| Crystal | Space group | Case | Functional | BEEF-vdW energy relative to the mixture of competing phases [meV atom⁻¹] |
|---|---|---|---|---|
| LaAuSb2 | P4/nmm | compare: mixture | BEEF-vdW against the same mixture | 13 |
| Be2HSi3Th3 | P-62m, #189 | compare: mixture | BEEF-vdW against the same mixture | 65 |
| Li2TbO2 | I4/mmm | compare: mixture | BEEF-vdW against the same mixture | 370 |
| Cu2HoIn | Fm-3m, #225 | compare: mixture | BEEF-vdW against the same mixture | 2 |